First-principles data

HSE gives N on O's site next to Y on Hf's site in HfSiO4 (I41/amd) (charge 0, spin 1, about Cs symmetry, nucleus: Y with 7 O at 2.19 to 2.38 Å and 1 N at 2.68 Å, part of the defect, 2.68 Å from the atom with the most spin) (remark: the isotropic part lacks core polarization) a ⁸⁹Y principal hyperfine coupling constant (smallest in magnitude) of 1.78 MHz, an intermediate-magnitude principal value of the ⁸⁹Y hyperfine tensor of 1.80 MHz and a ⁸⁹Y principal hyperfine coupling constant (largest in magnitude) of -1.87 MHz. HSE predicts that a Zr substitutional on Y neighboring an Al substitutional on Y in C-type yttrium sesquioxide (charge 0, spin 1/2, on the Y site with 6 O at a mean 2.28 Å and the Y site with 6 O at a mean 2.28 Å, about C1 symmetry, nucleus: Y with 6 O at 2.26 to 2.34 Å, 3.85 Å from the atom with the most spin) (remark: hardly checked against measurements for such a metal; the orbital term is left out, and may be large; the isotropic part lacks core polarization) has a ⁸⁹Y principal hyperfine coupling constant (smallest in magnitude) of -19.2 MHz, an intermediate-magnitude principal value of the ⁸⁹Y hyperfine tensor of -19.3 MHz and a ⁸⁹Y principal hyperfine coupling constant (largest in magnitude) of -22.2 MHz.